[HSE06] TiCu2Pd (#123) (remark: doubtful: the cell and its end members may not have kept one structure): E_mix (ref. TiPd3 and TiCu3, both Pm-3m) = -46.47 meV atom⁻¹
[HSE06] Ti2Cu5Pd (#139) (remark: doubtful: the cell and its end members may not have kept one structure): E_mix (ref. TiPd3 and TiCu3, both Pm-3m) = -20.90 meV atom⁻¹